Simulation summary

| formula | space group | system | method | remark | result |
|---|---|---|---|---|---|
| AgCuAl2 | P3m1 | - | r²SCAN | - | average Fermi velocity 8.719 10⁵ m/s; ħω_p (directional average) 6.704 eV; ω_p (basal plane) 6.838 eV; ω_p ∥ c 6.428 eV; orientation-averaged ρλ product 11.77 10⁻¹⁶ Ω m²; product of resistivity and electron mean free path in the ab plane 11.37 10⁻¹⁶ Ω m² |
| HfBr2 (hafnium(II) bromide) | Fm-3m | - | PBEsol | doubtful | average Fermi velocity 2.109 10⁵ m/s |
| YGa2 | P6/mmm | -1.5% biaxial strain in the (11-20) plane | optB86b-vdW | - | average Fermi velocity 6.271 10⁵ m/s |
| rock-salt cadmium(II) selenide | - | - | PBE | - | average Fermi velocity 4.120 10⁵ m/s; energy relative to wurtzite 150.3 meV per atom |
| WNb | Pm-3m | - | revPBE | doubtful | average Fermi velocity 7.474 10⁵ m/s |
| In2NSb | R3m | on the lattice of In2NAs | BLYP | doubtful | average Fermi velocity 4.674 10⁵ m/s |
| PdTe (palladium monotelluride) | P63/mmc | constrained to the ScTe lattice | AM05 | doubtful | average Fermi velocity 4.489 10⁵ m/s |
| TiNbMoAl | F-43m | constrained to the TiNbMoRu lattice | r²SCAN | - | average Fermi velocity 2.388 10⁵ m/s; polycrystalline shear modulus in the Voigt-Reuss-Hill approximation 63.97 GPa; polycrystalline Young's modulus (Hill) 174.1 GPa; single-crystal elastic constant C11 261.6 GPa; single-crystal elastic constant C12 181.8 GPa; single-crystal elastic constant C44 87.79 GPa |
| hcp magnesium metal | - | - | PW91 | - | average Fermi velocity 10.40 10⁵ m/s; ħω_p (directional average) 7.701 eV; ω_p (basal plane) 7.446 eV; ω_p ∥ c 8.188 eV; orientation-averaged ρλ product 9.623 10⁻¹⁶ Ω m²; product of resistivity and electron mean free path in the ab plane 10.05 10⁻¹⁶ Ω m² |
| hcp La | P63/mmc | at 8 GPa | PBEsol | - | average Fermi velocity 4.431 10⁵ m/s; ħω_p (directional average) 6.897 eV; ω_p (basal plane) 6.469 eV; ω_p ∥ c 7.683 eV; orientation-averaged ρλ product 6.378 10⁻¹⁶ Ω m²; product of resistivity and electron mean free path in the ab plane 7.117 10⁻¹⁶ Ω m² |
| CaPb3 | Pm-3m | constrained to the LaPb3 lattice | PBE+D3(BJ) | doubtful | average Fermi velocity 5.320 10⁵ m/s |
| hcp hafnium metal | - | sheared by +3% between the [0001] and [11-20] axes | PBEsol | doubtful | average Fermi velocity 3.571 10⁵ m/s |